{"compound": "dried amorphous SiO2 substrate with exposed, strained silicon sites and 1.4 × 10¹⁴ free OH groups per cm²", "system": "O atom (bonded to 2 H, and to Si of the surface; donating an H bond to O) of intact adsorbed H2O, surface concentration Γ = 0.69 nm⁻²", "method": "r2SCAN ΔSCF on r2SCAN+rVV10 geometries", "remark": "not checked against measurements; one small patch, and a learned potential made the glass; the surface is metastable, as it has a lower form; at best metastable, as a reacted form is lower", "O 1s chemical shift referenced to the oxygen atom bonded to 2 H in the free H2O molecule [eV]": 1.77, "O 1s XPS shift due to initial-state effects, relative to O with 2 bonded H neighbors in H2O vapor [eV]": 3.44, "screening contribution to the O 1s binding energy shift with respect to O bound to 2 H atoms in gaseous H2O [eV]": -1.67}
{"compound": "amorphous multicomponent oxide with In, Ga and Zn cations in a mole ratio of 1:3:2", "system": "O atom (neighbours Ga at 1.89 Å (which has 4 O), Zn at 1.97 Å (4 O), Ga at 2.01 Å (5 O), In at 2.23 Å (5 O); 3.13 Å from the defect) at an O vacancy (charge +2; the missing O was bonded to 2 In and 1 Zn; nearest metals In at 2.2 Å, In at 2.5 Å, Zn at 2.7 Å, Ga at 3.4 Å and Ga at 3.5 Å)", "method": "r2SCAN ΔSCF", "remark": "not checked against measurements; a learned potential made the glass; includes a lasting rearrangement of the glass; without the cell's charged background, about 0.2 eV higher per unit of positive charge", "EB(O 1s) − ⟨EB(O 1s, defect-free film)⟩ [eV]": 0.75}